Computed values

Within LDA, SnWO₅ (C2, No. 5) (uniaxial strain ε = +1% along [010]) is found to have a calculated VBM–CBM gap of 2.20 eV. Within r²SCAN, Sc₃Pt₂Ga (Immm, No. 71) (+0.5% isotropic strain within the (010) plane) is found to have a calculated VBM–CBM gap of 0.00 eV.